First-principles data

Ca4AsPO [I4mm], at 300 K by r2SCAN => third-order anharmonic force in classically sampled thermal configurations as a percent of the harmonic force 15, % of heat-carrying phonon scattering from 4ph processes 22, off-diagonal contribution to lattice thermal conductivity in percent 15
CaZrV2O8 [I-4m2, No. 119], T = 600 K by r2SCAN => third-order anharmonic force in classically sampled thermal configurations as a percent of the harmonic force 19, % of heat-carrying phonon scattering from 4ph processes 18, off-diagonal contribution to lattice thermal conductivity in percent 27
Ca2HfO4 [Pbca], at 600 K by r2SCAN => third-order anharmonic force in classically sampled thermal configurations as a percent of the harmonic force 21, % of heat-carrying phonon scattering from 4ph processes 11, off-diagonal contribution to lattice thermal conductivity in percent 26
RhAsTe [P2_13, No. 198], T = 600 K by r2SCAN => third-order anharmonic force in classically sampled thermal configurations as a percent of the harmonic force 17, % of heat-carrying phonon scattering from 4ph processes 9, off-diagonal contribution to lattice thermal conductivity in percent 2